{"compound": "hexagonal CHfNNb", "space_group": "P-6m2", "method": "r²SCAN", "resistivity ρ at 300 K [μΩ cm]": 35.5}
{"compound": "tetragonal ordered Cs0.25K0.25Rb0.5MgP", "space_group": "I4mm", "system": "(100) biaxial strain, ε = +2%", "method": "PBE0", "computed lowest direct band-gap energy E_dir [eV]": 2.749}